isolated system of one neutral manganese atom and one neutral yttrium atom, lowest electronic state obtained, classical binary collision, repulsive part of the potential only, yttrium on manganese at rest, incident energy in the lab frame | scalar-relativistic r2SCAN (remark: not checked against measurements) | nuclear stopping cross section (at 262 eV) 449 eV Å² | nuclear stopping cross section (at 785 eV) 872 eV Å² | nuclear stopping cross section (at 2618 eV) 1640 eV Å² | nuclear stopping cross section (at 7855 eV) 2500 eV Å²
gaseous BMe2(NMe2), name: (dimethylamino)dimethylborane | ωB97X-D3(BJ) | B-C distance (center to ligand) 1.587 Å | B-N distance 1.409 Å | C-B-C angle 117 degrees | smallest C-B-N angle 120 degrees | largest C-B-N angle 123 degrees
InGaZnO4 (P2/m), Si on Ga's site next to a vacancy of In, with its cations ordered, in its lowest form at each charge | HSE (remark: the supercell may bias an open shell's anisotropy; not checked against measurements) | slope of the formation energy with tensile biaxial strain in the (001) plane (charge -1, Fermi level at the valence band top) 120 meV/% | slope of the formation energy with tensile strain under uniaxial stress along [100] (charge -1, Fermi level at the valence band top) 40 meV/%
gas-phase reaction Sb(OH)⁻ → Sb + OH⁻ | ωB97M-V//ωB97X-D3(BJ) (remark: not checked against measurements) | dissociation energy at 0 K 2.44 eV